Relaxed structures from a DFT study of C on O's site in a stack of monoclinic HfO2(010) between TiN(001) electrodes with 3.7 more O per nm²

They can include metastable forms and reference structures, such as a clean host or a free molecule. Learned potentials proposed many of the starting structures, and made any amorphous part.

A periodic cell (CHf56N60O119Ti60), relaxed in r2SCAN:
296
Lattice="10.59 0 0 3.6134 10.0883 0 -0.6001 1.0899 30.2853" pbc="T T T"
Ti 4.935 3.283 0
N 8.739 0.371 0.05
N 4.656 1.228 0.105
N 11.124 2.078 0.105
N 7.006 2.907 0.106
N 2.916 3.769 0.07
N 9.376 4.56 0.122
N 11.78 6.232 0.083
N 7.642 7.108 0.096
N 3.507 7.989 0.073
N 10 8.769 0.142
N 5.895 9.677 0.097
N 5.287 5.453 0.162
N 6.704 0.805 2.126
N 2.588 1.655 2.123
N 9.069 2.482 2.125
N 4.952 3.325 2.124
N 11.441 4.165 2.126
N 3.219 5.863 2.124
N 9.693 6.671 2.122
N 5.581 7.554 2.111
N 12.053 8.361 2.117
N 7.95 9.213 2.146
N 3.829 10.064 2.115
Ti 8.759 0.375 2.164
Ti 4.651 1.21 2.186
Ti 11.12 2.072 2.162
Ti 7.009 2.917 2.191
Ti 2.896 3.759 2.176
Ti 9.382 4.57 2.186
N 7.323 5.007 2.151
Ti 5.279 5.445 2.199
Ti 11.754 6.253 2.186
Ti 7.634 7.112 2.195
Ti 3.521 7.976 2.181
Ti 9.997 8.778 2.195
Ti 5.888 9.653 2.179
Ti 4.95 3.321 4.249
Ti 5.578 7.545 4.241
N 8.754 0.383 4.275
Ti 6.702 0.798 4.277
N 4.642 1.225 4.277
Ti 2.58 1.654 4.277
N 11.12 2.067 4.278
Ti 9.07 2.474 4.269
N 7.01 2.901 4.283
N 2.898 3.752 4.269
Ti 11.439 4.16 4.3
N 9.378 4.578 4.276
Ti 7.319 4.992 4.302
N 5.266 5.431 4.276
Ti 3.214 5.857 4.277
N 11.744 6.269 4.27
Ti 9.684 6.678 4.263
N 7.631 7.106 4.267
N 3.52 7.96 4.268
Ti 12.05 8.377 4.251
N 9.999 8.785 4.28
Ti 7.947 9.217 4.294
N 5.886 9.638 4.27
Ti 3.827 10.065 4.293
Ti 5.264 5.424 6.349
Ti 7.617 7.096 6.341
Ti 8.753 0.371 6.385
N 6.694 0.793 6.429
Ti 4.629 1.239 6.369
N 2.579 1.647 6.435
Ti 11.12 2.075 6.397
N 9.067 2.475 6.441
Ti 7.002 2.883 6.373
N 4.948 3.324 6.404
Ti 2.905 3.759 6.36
N 11.436 4.177 6.428
Ti 9.373 4.568 6.364
N 7.315 4.984 6.431
N 3.206 5.866 6.419
Ti 11.737 6.286 6.354
N 9.678 6.676 6.414
N 5.574 7.532 6.393
Ti 3.519 7.967 6.357
N 12.047 8.371 6.419
Ti 9.998 8.778 6.366
N 7.943 9.213 6.423
Ti 5.889 9.623 6.359
N 3.83 10.059 6.429
N 8.751 0.366 8.434
N 2.901 3.773 8.414
N 5.257 5.43 8.444
N 7.61 7.085 8.376
N 3.523 7.975 8.425
N 5.892 9.638 8.446
N 4.626 1.221 8.453
N 6.995 2.855 8.469
N 9.388 4.555 8.461
N 11.711 6.308 8.452
N 9.982 8.762 8.477
Ti 6.723 0.831 8.581
Ti 2.553 1.604 8.565
N 0.542 2.091 8.564
Ti 9.128 2.493 8.628
Ti 11.478 4.253 8.564
Ti 7.28 4.921 8.578
Ti 3.244 5.939 8.568
Ti 9.618 6.626 8.561
Ti 5.676 7.508 8.637
Ti 7.956 9.25 8.562
Ti 3.804 9.979 8.582
Ti 4.851 3.338 8.657
Ti 11.962 8.344 8.696
O 9.235 6.636 10.442
O 5.778 7.587 10.443
O 4.807 3.289 10.465
O 11.775 4.294 10.521
O 7.289 4.53 10.48
O 3.2 6.336 10.461
O 8.14 9.311 10.506
O 3.598 9.857 10.546
O 6.96 0.852 10.558
O 2.341 1.535 10.611
O 9.274 2.259 10.584
O 11.733 8.534 10.594
Hf 0.629 2.488 11.276
Hf 6.437 2.712 11.389
Hf 9.77 8.348 11.416
Hf 4.174 8 11.466
Hf 12.398 10.419 11.634
Hf 7.089 10.475 11.895
Hf 2.579 5.16 11.984
Hf 8.089 5.598 11.975
O 5.094 1.475 12.489
O 10.344 1.408 12.746
O 4.136 6.479 12.778
O 9.582 6.771 12.809
O 5.613 9.122 12.767
O 2.946 9.016 12.941
O 10.967 9.235 12.899
O 7.684 1.666 12.982
O 1.16 3.822 12.968
O 6.538 4.054 12.954
O 9.104 4.239 13.024
O 8.331 9.117 13.025
O 3.769 4.028 13.13
O 12.178 6.423 13.166
O 6.854 6.571 13.17
O 2.468 1.438 13.354
Hf 5.249 5.341 14.004
Hf 10.571 5.375 14.006
Hf 4.429 10.399 14.037
Hf 9.703 10.497 13.985
Hf 7.919 3.163 14.447
Hf 12.325 8.119 14.399
Hf 7.04 8.175 14.431
Hf 2.579 3.101 14.552
O 6.24 2.073 15.155
O 5.384 7.069 15.168
O 10.703 7.051 15.205
O 0.942 1.941 15.392
O 11.088 9.527 15.448
O 9.341 4.48 15.545
O 3.204 9.492 15.468
O 5.855 9.523 15.543
O 8.474 9.598 15.492
O 1.357 4.503 15.562
O 4.05 4.51 15.581
O 6.706 4.517 15.571
O 8.904 1.968 15.76
O 8.014 7.09 15.82
O 3.631 2.035 15.901
O 2.718 7.079 15.852
Hf 5.285 3.134 16.639
Hf 10.456 3.124 16.628
Hf 4.438 8.138 16.592
Hf 9.673 8.181 16.561
Hf 12.344 10.263 16.924
Hf 2.645 5.392 17.038
Hf 7.125 10.439 17.047
Hf 7.928 5.433 17.057
O 4.355 6.462 17.743
O 9.638 6.509 17.734
O 5.207 1.437 17.801
O 10.973 9.004 18.008
O 1.182 4.023 18.085
O 6.509 4.067 18.119
O 8.319 9.046 18.094
O 3.083 9.06 18.11
O 5.676 9.087 18.085
O 9.869 1.575 18.159
O 3.856 4.011 18.167
O 9.149 4.12 18.167
O 2.36 1.492 18.359
C 8.314 1.453 18.526
O 1.732 6.483 18.494
O 7.005 6.512 18.49
Hf 5.294 5.434 19.211
Hf 10.596 5.456 19.18
Hf 4.43 10.447 19.223
Hf 9.975 10.55 19.19
Hf 2.573 3.156 19.613
Hf 7.092 8.236 19.598
Hf 12.369 8.218 19.618
Hf 7.952 3.249 19.692
O 6.263 2.133 20.33
O 5.358 7.167 20.32
O 10.659 7.16 20.316
O 0.906 2.067 20.377
O 8.548 9.631 20.606
O 1.392 4.535 20.743
O 4.023 4.563 20.671
O 9.36 4.601 20.7
O 3.198 9.595 20.678
O 5.839 9.629 20.699
O 6.65 4.612 20.801
O 11.168 9.574 20.781
O 3.584 2.09 21.014
O 2.717 7.137 21.06
O 8.012 7.171 21.073
O 8.857 2.178 21.194
Hf 5.252 3.197 21.773
Hf 10.564 3.173 21.812
Hf 4.413 8.198 21.77
Hf 9.714 8.235 21.766
Hf 2.646 5.425 22.213
Hf 7.958 5.486 22.238
Hf 7.12 10.487 22.18
Hf 12.415 10.514 22.243
O 5.174 1.51 22.941
O -0.083 1.482 23.001
O 4.336 6.506 22.954
O 9.64 6.552 22.977
O 5.676 9.07 23.235
O 8.317 9.116 23.245
O 1.234 4.032 23.303
O 3.859 4.025 23.287
O 6.51 4.052 23.323
O 9.191 4.103 23.346
O 3.025 9.097 23.293
O 10.979 9.102 23.282
O 7.828 1.524 23.625
O 1.652 6.521 23.592
O 6.97 6.524 23.642
O 2.538 1.425 23.658
Hf 9.788 10.495 24.32
Hf 5.297 5.438 24.368
Hf 10.617 5.438 24.388
Hf 4.459 10.396 24.374
Hf 2.633 3.11 24.801
Hf 7.946 3.237 24.805
Hf 7.12 8.249 24.807
Hf 12.39 8.199 24.802
O 5.499 7.031 25.634
O 6.422 1.97 25.7
O 10.787 7.129 25.652
O 8.598 9.548 25.722
O 1.074 1.829 25.82
O 4.012 4.477 25.764
O 3.27 9.341 25.798
O 11.216 9.709 25.847
O 1.367 4.353 25.898
O 9.381 4.596 25.878
O 5.84 9.53 25.852
O 2.796 6.811 25.988
O 8.221 7.101 26.027
O 9.051 2.117 26.05
O 6.705 4.476 26.057
O 3.669 2.042 26.291
Hf 9.788 8.381 26.832
Hf 5.234 3.163 26.948
Hf 4.272 7.995 26.858
Hf 10.51 3.163 27.195
Hf 7.957 1.07 27.408
Hf 2.546 5.272 27.385
Hf 8.138 5.603 27.365
Hf 5.944 10.896 27.392
O 9.893 1.279 28.246
O 11.193 5.068 28.22
O 6.334 2.035 28.285
O 1.721 2.611 28.262
O 8.714 3.774 28.276
O 4.15 4.3 28.312
O 5.033 9.122 28.334
O 11.085 9.377 28.303
O 6.523 6.043 28.372
O 3.068 6.987 28.369
O 9.118 7.26 28.366
O 7.533 10.351 28.382
Ti 10.94 5.276 30.121
Ti 6.617 6.119 30.185
Ti 11.401 9.389 30.247
Ti 7.457 10.289 30.188
Ti 3.145 11.136 30.153
Ti 6.133 1.939 30.278
Ti 1.958 2.686 30.258
Ti 8.494 3.649 30.252
Ti 2.68 7.009 30.261
Ti 9.057 7.683 30.268
Ti 5.019 8.723 30.252

A periodic cell (CHf56N60O119Ti60), relaxed in r2SCAN:
296
Lattice="10.59 0 0 3.6134 10.0883 0 -0.6001 1.0899 30.2853" pbc="T T T"
N 4.682 1.212 0.087
N 11.147 2.065 0.102
N 7.029 2.881 0.091
N 2.936 3.754 0.057
N 9.398 4.541 0.121
N 11.799 6.206 0.088
N 7.664 7.09 0.094
N 3.534 7.959 0.075
N 10.017 8.746 0.123
N 5.923 9.664 0.064
N 5.309 5.436 0.162
Ti 8.78 0.356 2.14
N 6.731 0.786 2.105
N 2.615 1.641 2.107
N 9.093 2.462 2.111
N 4.98 3.309 2.114
N 11.466 4.149 2.119
N 7.349 4.991 2.146
N 3.245 5.844 2.124
N 9.717 6.655 2.119
N 5.608 7.538 2.107
N 12.077 8.343 2.111
N 7.974 9.199 2.134
N 3.857 10.046 2.097
Ti 4.681 1.196 2.169
Ti 11.147 2.063 2.153
Ti 7.034 2.898 2.18
Ti 2.924 3.742 2.171
Ti 9.405 4.555 2.183
Ti 5.306 5.425 2.198
Ti 11.775 6.233 2.186
Ti 7.661 7.098 2.191
Ti 3.55 7.952 2.174
Ti 10.017 8.764 2.178
Ti 5.921 9.64 2.164
Ti 9.1 2.461 4.245
Ti 4.981 3.309 4.245
Ti 5.608 7.534 4.235
Ti 12.078 8.367 4.234
N 8.784 0.37 4.261
Ti 6.734 0.785 4.262
N 4.672 1.214 4.263
Ti 2.612 1.64 4.26
N 11.15 2.055 4.264
N 7.041 2.889 4.27
N 2.928 3.741 4.259
Ti 11.467 4.149 4.291
N 9.408 4.566 4.272
Ti 7.349 4.981 4.298
N 5.296 5.42 4.273
Ti 3.244 5.847 4.273
N 11.773 6.258 4.269
Ti 9.713 6.668 4.262
N 7.661 7.095 4.263
N 3.549 7.948 4.262
N 10.029 8.774 4.27
Ti 7.977 9.206 4.289
N 5.917 9.625 4.256
Ti 3.857 10.052 4.268
Ti 2.935 3.754 6.347
Ti 5.296 5.419 6.345
Ti 7.652 7.086 6.34
Ti 5.922 9.613 6.349
Ti 8.787 0.369 6.377
N 6.731 0.788 6.418
Ti 4.667 1.232 6.356
N 2.613 1.637 6.414
Ti 0.56 2.07 6.376
N 9.102 2.468 6.425
Ti 7.043 2.878 6.362
N 4.982 3.318 6.394
N 11.469 4.171 6.423
Ti 9.411 4.556 6.359
N 7.35 4.978 6.428
N 3.238 5.86 6.418
Ti 11.768 6.279 6.353
N 9.712 6.669 6.415
N 5.608 7.524 6.387
Ti 3.548 7.958 6.351
N 12.08 8.367 6.409
Ti 10.035 8.772 6.364
N 7.979 9.206 6.416
N 3.862 10.049 6.412
N 8.787 0.367 8.432
N 4.665 1.218 8.437
N 7.041 2.858 8.442
N 2.935 3.765 8.4
N 5.291 5.427 8.445
N 7.647 7.081 8.377
N 3.556 7.975 8.407
N 5.927 9.629 8.434
Ti 2.585 1.597 8.55
N 0.583 2.076 8.49
N 9.428 4.547 8.466
N 11.744 6.306 8.456
N 10.019 8.766 8.467
Ti 7.998 9.254 8.548
Ti 6.766 0.85 8.571
Ti 4.879 3.334 8.641
Ti 11.524 4.241 8.578
Ti 7.316 4.903 8.578
Ti 3.277 5.946 8.57
Ti 9.653 6.618 8.57
Ti 5.716 7.504 8.641
Ti 3.839 9.973 8.57
Ti 9.191 2.49 8.672
Ti 11.985 8.349 8.717
O 4.822 3.271 10.446
O 5.821 7.595 10.45
O 1.254 4.278 10.521
O 7.315 4.514 10.489
O 3.23 6.391 10.46
O 9.271 6.65 10.457
O 8.191 9.337 10.512
O 3.616 9.839 10.545
O 7.021 0.934 10.567
O 2.386 1.515 10.553
O 9.432 2.269 10.579
O 11.732 8.562 10.607
Hf 0.774 2.502 11.414
Hf 6.413 2.735 11.443
Hf 4.231 8.049 11.487
Hf 9.794 8.364 11.452
Hf 12.435 10.47 11.638
Hf 7.127 10.491 11.886
Hf 2.566 5.278 12.004
Hf 8.086 5.625 11.976
O 5.09 1.505 12.532
O 10.297 1.432 12.764
O 4.141 6.538 12.796
O 9.561 6.821 12.835
O 5.652 9.172 12.778
O 10.993 9.281 12.933
O 7.698 1.716 13.016
O 1.153 3.943 12.982
O 6.545 4.112 12.972
O 9.106 4.291 13.034
O 2.98 9.056 12.977
O 3.766 4.096 13.094
O 8.35 9.161 13.052
O 2.351 1.576 13.162
O 12.173 6.528 13.197
O 6.863 6.616 13.184
Hf 5.249 5.398 14.015
Hf 10.567 5.462 14.028
Hf 4.407 10.422 14.043
Hf 9.738 10.52 14.04
Hf 2.574 3.161 14.505
Hf 7.922 3.233 14.465
Hf 7.05 8.213 14.453
Hf 12.322 8.253 14.48
O 6.193 2.159 15.101
O 0.87 2.081 15.159
O 5.38 7.134 15.175
O 10.703 7.146 15.232
O 9.345 4.555 15.529
O 3.165 9.581 15.521
O 5.848 9.603 15.532
O 8.484 9.626 15.52
O 4.044 4.539 15.56
O 1.384 4.559 15.567
O 6.697 4.577 15.572
O 11.12 9.652 15.561
O 3.551 2.067 15.92
O 2.72 7.117 15.864
O 8.018 7.148 15.859
O 8.77 2.129 15.995
Hf 5.259 3.152 16.608
Hf 10.556 3.151 16.609
Hf 4.404 8.198 16.603
Hf 9.715 8.255 16.609
Hf 2.656 5.436 17.045
Hf 7.966 5.468 17.026
Hf 7.13 10.449 17.062
Hf 12.447 10.521 17.198
O 0.09 1.37 17.604
O 5.336 1.404 17.696
O 4.363 6.476 17.732
O 9.659 6.511 17.734
O 1.223 4.028 18.088
O 6.519 4.029 18.079
O 3.067 9.006 18.149
O 5.685 9.073 18.073
O 10.949 9.071 18.078
O 3.873 4.018 18.164
O 9.163 4.079 18.153
O 8.311 9.053 18.156
O 7.006 6.467 18.512
O 12.292 6.487 18.512
O 2.629 1.406 18.569
C 8.318 1.193 19.166
Hf 5.266 5.425 19.204
Hf 10.585 5.433 19.188
Hf 4.427 10.452 19.201
Hf 9.768 10.489 19.288
Hf 2.581 3.153 19.62
Hf 7.824 3.28 19.562
Hf 7.038 8.209 19.616
Hf 12.305 8.249 19.617
O 0.832 2.1 20.298
O 6.07 2.171 20.294
O 5.306 7.137 20.312
O 10.59 7.092 20.34
O 8.732 1.706 20.578
O 9.268 4.418 20.708
O 3.976 4.56 20.67
O 3.173 9.542 20.692
O 5.798 9.577 20.733
O 8.439 9.583 20.69
O 1.336 4.534 20.758
O 6.606 4.591 20.788
O 11.036 9.469 20.858
O 3.443 2.123 21.14
O 2.651 7.128 21.082
O 7.956 7.107 21.08
Hf 5.173 3.178 21.801
Hf 10.565 3.17 21.791
Hf 4.369 8.174 21.767
Hf 9.639 8.159 21.807
Hf 2.601 5.429 22.221
Hf 12.341 10.38 22.224
Hf 7.041 10.458 22.207
Hf 7.883 5.434 22.256
O -0.193 1.453 22.885
O 5.111 1.459 22.915
O 4.296 6.484 22.963
O 9.585 6.474 22.986
O 1.172 3.995 23.273
O 3.801 4.019 23.318
O 9.133 4.015 23.309
O 6.456 4.051 23.311
O 10.933 9.039 23.323
O 2.966 9.066 23.314
O 5.602 9.06 23.262
O 8.257 9.074 23.275
O 7.779 1.513 23.5
O 1.607 6.488 23.623
O 2.442 1.41 23.679
O 6.927 6.504 23.662
Hf 9.722 10.468 24.312
Hf 5.248 5.419 24.387
Hf 10.576 5.4 24.397
Hf 4.379 10.398 24.372
Hf 2.597 3.085 24.823
Hf 7.878 3.181 24.791
Hf 7.056 8.24 24.834
Hf 12.324 8.18 24.838
O 6.221 2.055 25.48
O 5.447 7.016 25.649
O 10.718 7.12 25.654
O 8.534 9.544 25.729
O 0.982 1.835 25.81
O 3.977 4.454 25.788
O 3.197 9.341 25.818
O 1.336 4.352 25.885
O 9.345 4.554 25.855
O 5.753 9.54 25.859
O 11.148 9.744 25.875
O 2.739 6.795 26.009
O 8.169 7.097 26.046
O 8.93 2.082 26.091
O 6.687 4.456 26.075
O 3.581 2.02 26.312
Hf 9.744 8.392 26.842
Hf 5.207 3.099 26.93
Hf 4.218 7.983 26.86
Hf 10.491 3.168 27.19
Hf 8.11 5.573 27.348
Hf 2.536 5.229 27.405
Hf 5.851 10.883 27.436
Hf 8.07 1 27.564
O 10.028 1.252 28.238
O 6.361 1.968 28.215
O 1.74 2.67 28.244
O 11.171 5.061 28.215
O 8.722 3.749 28.277
O 4.174 4.283 28.312
O 5.026 9.062 28.341
O 11.131 9.283 28.312
O 6.527 6.027 28.384
O 3.072 6.946 28.375
O 9.107 7.244 28.369
O 7.487 10.339 28.359
Ti 10.946 5.263 30.119
Ti 1.981 2.692 30.246
Ti 6.644 6.103 30.189
Ti 7.466 10.275 30.168
Ti 3.193 11.113 30.204
N 8.165 1.425 30.254
Ti 6.156 1.913 30.259
Ti 8.516 3.629 30.251
Ti 4.367 4.356 30.261
Ti 2.702 6.977 30.265
Ti 9.075 7.668 30.253
Ti 5.039 8.686 30.252
Ti 11.433 9.349 30.268

A periodic cell (CHf56N60O119Ti60), relaxed in HSE06:
296
Lattice="10.59 0 0 3.6134 10.0883 0 -0.6001 1.0899 30.2853" pbc="T T T"
Ti 6.746 0.861 0.023
Ti 2.54 1.57 0.001
Ti 9.103 2.575 0.005
Ti 4.924 3.263 0.034
Ti 3.294 5.926 0.003
Ti 9.649 6.574 0.006
Ti 5.625 7.639 -0.002
N 8.731 0.367 0.106
N 4.655 1.226 0.146
N 11.125 2.071 0.147
N 7.007 2.897 0.143
N 2.92 3.762 0.112
N 11.78 6.226 0.111
N 7.641 7.103 0.121
N 3.502 7.986 0.101
N 5.885 9.672 0.138
N 9.382 4.552 0.165
N 5.285 5.452 0.19
N 9.999 8.761 0.171
N 6.706 0.803 2.126
N 2.588 1.65 2.123
N 9.073 2.483 2.127
N 4.953 3.324 2.126
N 11.447 4.163 2.127
N 3.222 5.863 2.123
N 9.695 6.665 2.119
N 5.583 7.554 2.11
N 12.053 8.354 2.114
N 3.827 10.06 2.116
Ti 8.762 0.364 2.205
Ti 4.652 1.201 2.221
Ti 11.121 2.071 2.204
Ti 7.013 2.922 2.226
Ti 2.896 3.761 2.211
Ti 9.393 4.577 2.223
N 7.323 5.006 2.154
Ti 5.278 5.453 2.227
Ti 11.76 6.248 2.219
Ti 7.638 7.11 2.222
Ti 3.515 7.975 2.214
Ti 10.003 8.766 2.225
N 7.953 9.209 2.15
Ti 5.881 9.644 2.214
Ti 4.957 3.317 4.249
Ti 5.592 7.548 4.238
Ti 12.052 8.385 4.249
N 8.759 0.385 4.274
Ti 6.705 0.803 4.277
N 4.648 1.225 4.276
Ti 2.59 1.655 4.28
N 11.127 2.067 4.274
Ti 9.072 2.473 4.268
N 7.015 2.902 4.284
N 2.907 3.752 4.268
Ti 11.446 4.153 4.306
N 9.383 4.58 4.273
Ti 7.318 4.99 4.3
N 5.274 5.431 4.275
Ti 3.229 5.853 4.272
N 11.749 6.269 4.267
Ti 9.679 6.681 4.261
N 7.636 7.108 4.266
N 3.526 7.961 4.266
N 10.002 8.787 4.279
Ti 7.954 9.222 4.291
N 5.893 9.639 4.268
Ti 3.836 10.071 4.299
Ti 8.764 0.37 6.345
Ti 4.638 1.242 6.333
Ti 0.544 2.085 6.349
Ti 7.012 2.894 6.335
Ti 2.915 3.773 6.327
Ti 9.389 4.576 6.326
Ti 5.27 5.434 6.319
Ti 11.747 6.296 6.316
Ti 7.627 7.096 6.31
Ti 3.525 7.961 6.317
Ti 10.007 8.778 6.329
Ti 5.897 9.617 6.324
N 6.705 0.797 6.426
N 2.588 1.65 6.438
N 9.082 2.481 6.44
N 4.957 3.329 6.397
N 11.449 4.186 6.426
N 7.324 4.988 6.426
N 3.216 5.875 6.417
N 9.688 6.679 6.411
N 5.584 7.535 6.387
N 12.053 8.375 6.417
N 7.954 9.214 6.421
N 3.838 10.06 6.426
N 7.625 7.086 8.347
N 8.761 0.373 8.391
N 4.636 1.221 8.416
N 7.016 2.862 8.426
N 2.916 3.785 8.379
N 9.403 4.563 8.426
N 5.269 5.438 8.414
N 11.724 6.316 8.417
N 3.53 7.981 8.382
N 9.99 8.772 8.43
N 5.906 9.649 8.41
Ti 6.752 0.852 8.546
Ti 2.562 1.583 8.532
N 0.562 2.101 8.526
Ti 11.507 4.277 8.522
Ti 7.289 4.925 8.541
Ti 9.618 6.623 8.531
Ti 7.983 9.262 8.533
Ti 3.803 9.967 8.538
Ti 9.152 2.515 8.591
Ti 4.85 3.349 8.609
Ti 3.261 5.964 8.552
Ti 5.698 7.513 8.594
Ti 11.956 8.346 8.654
O 4.839 3.281 10.407
O 7.322 4.545 10.442
O 3.213 6.36 10.434
O 9.261 6.653 10.415
O 5.788 7.616 10.39
O 6.995 0.893 10.505
O 9.31 2.271 10.529
O 1.214 4.32 10.482
O 8.18 9.317 10.485
O 3.597 9.84 10.489
O 2.358 1.535 10.585
O 11.719 8.558 10.553
Hf 0.659 2.52 11.215
Hf 6.461 2.732 11.353
Hf 4.207 8.025 11.444
Hf 9.797 8.352 11.409
Hf 12.425 10.435 11.586
Hf 8.119 5.61 11.944
Hf 7.128 10.485 11.87
Hf 2.604 5.191 11.975
O 5.144 1.476 12.449
O 10.407 1.416 12.677
O 4.171 6.493 12.745
O 5.632 9.144 12.744
O 9.606 6.786 12.793
O 7.726 1.695 12.933
O 1.223 3.838 12.946
O 6.591 4.102 12.912
O 2.958 9.039 12.902
O 10.992 9.264 12.891
O 9.162 4.265 12.986
O 8.353 9.146 13.034
O 3.814 4.057 13.11
O 12.212 6.451 13.171
O 6.895 6.593 13.163
O 2.564 1.421 13.375
Hf 5.28 5.373 13.979
Hf 10.612 5.401 13.999
Hf 4.448 10.428 14.009
Hf 9.742 10.53 13.971
Hf 7.971 3.207 14.395
Hf 7.069 8.177 14.421
Hf 12.356 8.181 14.407
Hf 2.657 3.1 14.54
O 6.257 2.151 15.051
O 5.4 7.097 15.16
O 10.722 7.098 15.201
O 1.036 1.967 15.323
O 3.213 9.493 15.426
O 1.411 4.502 15.541
O 9.372 4.526 15.524
O 5.866 9.532 15.532
O 8.514 9.626 15.519
O 11.139 9.577 15.489
O 9.003 1.991 15.637
O 4.1 4.524 15.563
O 6.762 4.555 15.55
O 2.721 7.071 15.842
O 8.043 7.152 15.853
O 3.714 2.06 16.001
Hf 10.533 3.123 16.589
Hf 5.405 3.209 16.598
Hf 4.385 8.149 16.578
Hf 9.738 8.203 16.568
Hf 2.664 5.383 17.04
Hf 7.063 10.4 16.97
Hf 12.326 10.496 16.984
Hf 7.961 5.472 17.071
O 5.747 1.537 17.761
O 4.315 6.495 17.766
O 9.639 6.531 17.763
O 10.284 1.502 17.862
C 7.277 1.686 17.983
O 1.216 4.013 18.077
O 6.475 4.231 18.099
O 10.976 9.015 18.086
O 3.007 9.089 18.116
O 5.638 9.091 18.057
O 3.886 4.016 18.17
O 9.145 4.082 18.16
O 8.301 9.207 18.17
O 2.582 1.423 18.461
O 1.71 6.447 18.496
O 6.987 6.585 18.478
Hf 10.575 5.407 19.2
Hf 5.265 5.463 19.223
Hf 4.425 10.464 19.177
Hf 9.789 10.341 19.298
Hf 2.598 3.141 19.617
Hf 7.785 3.117 19.575
Hf 12.363 8.167 19.598
Hf 7.031 8.229 19.651
O 0.907 2.074 20.328
O 10.634 7.132 20.335
O 6.172 2.024 20.423
O 5.35 7.159 20.363
O 3.184 9.57 20.648
O 1.37 4.516 20.742
O 4.011 4.537 20.687
O 9.333 4.567 20.715
O 8.454 9.55 20.737
O 5.805 9.604 20.741
O 11.145 9.565 20.729
O 6.642 4.517 20.753
O 8.865 2.056 20.971
O 3.528 2.081 21.09
O 2.705 7.111 21.067
O 7.982 7.114 21.081
Hf 5.213 3.15 21.804
Hf 10.519 3.15 21.754
Hf 9.677 8.146 21.817
Hf 4.369 8.206 21.789
Hf 2.619 5.404 22.222
Hf 7.921 5.416 22.22
Hf 7.065 10.464 22.238
Hf 12.382 10.502 22.211
O -0.148 1.468 22.968
O 5.096 1.493 23.024
O 4.294 6.503 22.978
O 9.591 6.494 22.998
O 1.191 4.004 23.292
O 3.821 4.027 23.32
O 6.474 4.04 23.323
O 9.149 4.048 23.338
O 2.978 9.096 23.284
O 5.628 9.068 23.27
O 8.284 9.084 23.297
O 10.944 9.084 23.263
O 7.777 1.513 23.587
O 1.61 6.492 23.597
O 2.465 1.417 23.692
O 6.941 6.493 23.652
Hf 9.757 10.458 24.34
Hf 5.267 5.433 24.377
Hf 10.591 5.388 24.401
Hf 4.407 10.403 24.39
Hf 2.603 3.099 24.821
Hf 7.918 3.202 24.816
Hf 7.087 8.212 24.834
Hf 12.362 8.165 24.803
O 10.761 7.101 25.65
O 6.417 1.927 25.736
O 5.475 7.007 25.667
O 3.995 4.46 25.796
O 3.236 9.32 25.793
O 8.575 9.517 25.758
O 1.044 1.814 25.852
O 1.347 4.338 25.918
O 9.354 4.565 25.887
O 5.795 9.507 25.87
O 11.188 9.668 25.851
O 2.775 6.807 26.009
O 9.027 2.101 26.073
O 6.683 4.436 26.074
O 8.199 7.081 26.058
O 3.647 2.031 26.302
Hf 4.249 7.999 26.876
Hf 9.77 8.343 26.852
Hf 5.211 3.145 26.972
Hf 10.489 3.142 27.235
Hf 7.918 1.043 27.409
Hf 2.543 5.266 27.403
Hf 8.105 5.579 27.385
Hf 5.943 10.875 27.408
O 9.836 1.277 28.286
O 6.338 2.039 28.318
O 1.69 2.56 28.305
O 8.727 3.795 28.322
O 4.129 4.271 28.344
O 11.215 5.042 28.261
O 11.063 9.367 28.328
O 6.521 6.006 28.427
O 3.066 6.971 28.395
O 9.109 7.228 28.394
O 5.014 9.119 28.359
O 7.515 10.37 28.434
Ti 10.958 5.276 30.153
Ti 6.602 6.114 30.234
Ti 7.471 10.285 30.235
Ti 3.122 11.12 30.177
Ti 11.384 9.37 30.274
